First-principles data

Within r2SCAN+rVV10, a slab model of the orthorhombic Pca21 HfO2 (110) surface (free-standing, 8 cation layers) (polar axis c, with 3 HCl taken up on each face per 36 Å² cell) (remark: not checked against measurements; some molecules are loosely bound and turn easily; sensitive to the arrangement of H; the k-mesh can miss a band edge) is found to have an E_vac − E_VBM at the surface with the higher E_vac of 7.95 eV, an IE (lower-E_vac face) of 7.78 eV, a χ (face with higher E_vac) of 3.74 eV, an EA (lower-vacuum-level face) of 3.56 eV and a theoretical band-gap energy (counting any surface states) of 4.21 eV.
a slab model of the orthorhombic Pca21 ZrO2 (100) surface (free-standing, 6 cation layers) (polar axis c, with 4 H2O taken up on each face per 26 Å² cell) was studied in HSE06 on r2SCAN+rVV10 geometries (remark: not checked against measurements; some molecules are loosely bound and turn easily; sensitive to the arrangement of H; the k-mesh can miss a band edge), where its E_vac − E_VBM at the surface with the higher E_vac equals 8.15 eV, its IE (lower-E_vac face) equals 6.58 eV, its χ (face with higher E_vac) equals 2.54 eV, its EA (lower-vacuum-level face) equals 0.97 eV and its theoretical band-gap energy (counting any surface states) equals 5.60 eV.
Within HSE06 on r2SCAN+rVV10 geometries, a slab model of the orthorhombic Pca21 Hf0.5Zr0.5O2 (001) surface (free-standing, 6 cation layers) (polar axis c, Hf and Zr in alternate planes, at +1.5% biaxial strain, with 1 × (OH⁻ added on the positive face and H⁺ added on the negative face) per 27 Å² cell) (remark: this method missed its lab check; sensitive to the arrangement of H; the k-mesh can miss a band edge) is found to have an IP (bulk VBM, P⁺ surface) of 7.61 eV and an ionisation energy from the bulk band edge (polarisation's negative face) of 7.21 eV.
Within r2SCAN+rVV10, a freestanding (10-10)-oriented film of wurtzite AlN (P63mc, 6 cation layers thick) (2×1 cell, with 4 H2O taken up on each face per 31 Å² cell) (remark: the same calculation in HSE06 missed its lab check; sensitive to the arrangement of H; the k-mesh can miss a band edge) is found to have an ionisation energy from the bulk band edge (mean of both faces) of 7.03 eV.
a free-standing (0001) film of 4 cation layers cut from layered hexagonal (P63/mmc) ZnO (indexed on a 3.4 × 3.4 × 4.4 Å cell, bare) was studied in one-shot HSE06 on r2SCAN+rVV10 orbitals and geometries (remark: this method missed its lab check; the k-mesh can miss a band edge), where its ionisation energy from the bulk band edge (mean of both faces) equals 6.70 eV.
a free-standing (0001) film of 5 cation layers cut from layered hexagonal (P63/mmc) GaN (indexed on a 3.3 × 3.3 × 4.7 Å cell, bare) was studied in one-shot HSE06 on r2SCAN+rVV10 orbitals and geometries (remark: not checked against measurements; the k-mesh can miss a band edge), where its E_vac − E_VBM averaged over both surfaces equals 5.85 eV, its mean electron affinity of the two faces equals 2.95 eV and its theoretical band-gap energy (counting any surface states) equals 2.90 eV.